transition-state theory on HSE06-D3(BJ)//r2SCAN+rVV10 with a ωB97M-V cluster correction predicts that the etch step (*Ge)(*Si)GeCl2 + HCl(g) → (*Si)GeCl3 + *GeH (HCl breaking the Ge-Ge back bond; once the site has reacted with 1 Cl2) on Si0.5Ge0.5(100)-(2×1), with one Cl on each dimer atom (at the Ge that starts bonded to Cl at 2.18, Cl at 2.27, Si at 2.44 and Ge at 2.52 Å, whose 2.52 Å bond breaks, 1.22 nm² cell) (remark: r2SCAN+rVV10 missed its lab check on barriers; includes the strain of a crowded layer; one random arrangement of the alloy) has a log10 of the rate of passage through the TS in s⁻¹ per free site from the gas-phase reactant at 1 Torr and 25 °C of -23.4, a log10 of the rate of passage through the TS in s⁻¹ per free site from the gas-phase reactant at 1 Torr and 250 °C of -11.8, a log10 of the rate of passage through the TS in s⁻¹ per free site from the gas-phase reactant at 1 Torr and 600 °C of -5.5 and a log10 of the rate constant in s⁻¹ for reaction from the adsorbed state at 25 °C of -16.8.